β-Si3N4(0001) at surface densities of 6.0 F nm⁻² and 6.0 NH nm⁻², etch step H(g) → H (on the site's own Si), with the surface's N-Si parted (the first reaction of H• near the Si-N back bond (to *NH) of (*N)2(*NH)SiF), in-plane cell area of 1.50 nm² by r²SCAN+rVV10 (remark: the saddle may be that of another motion; charges from the smooth valence density) → Bader charge of the reacting Si atom at the transition state 3.06 e, Bader charge of the reacting H atom at the transition state -0.67 e